First-principles data

orthorhombic AsF₃ (Ama2) by HLE17 -> median energy of the optical transitions 10.25 eV
rhombohedral Tl₆WO₁₂ (R3̄) by GW (G0W0 from r²SCAN) -> computed band gap 1.04 eV